| compound | space group | system | theory | E_vac − EF [eV] |
|---|---|---|---|---|
| Sc₄Te₄Se | C2/m | (101)-oriented surface | r2SCAN+rVV10 | 3.94 |
| Ti3S | Cmcm | (112) surface | DFT-r2SCAN | 3.76 |